Calculated properties

At the HSE06+rVV10 on r2SCAN+rVV10 geometries level, single Cs atom on suspended 1H-MoS2 monolayer with a 21.8° 5-7 tilt grain boundary having S-S bonds (adsorption minimum, periodically repeated 120-atom sheet) (remark: the cell has a second, opposite boundary; the spin state depends on the k-mesh) shows a HOMO energy relative to the vacuum level on the atom's side of -5.03 eV and a LUMO level, with the atom-side vacuum level as zero of -4.66 eV.

At the HSE06 on r2SCAN geometries level, bulk GaAs (F-43m) in which 3.12% of the gallium sites are occupied by yttrium (impurity density 6.9×10²⁰ cm⁻³) (periodic dopants in the neutral charge state, lattice vectors of the r2SCAN-relaxed undoped host, spin-orbit effects omitted) (remark: not checked against measurements) shows an energy shift of the top of the valence band on doping, with the cores of the host atoms lined up of -0.061 eV, a VBM spectral weight of 97 %, a fraction of the valence band edge state on yttrium of 3.1 %, a change in CBM energy due to doping, with the host atom cores as reference of 0.023 eV, a Bloch character retained by the conduction band edge of 91 % and an yttrium character of the conduction band edge of 0.1 %.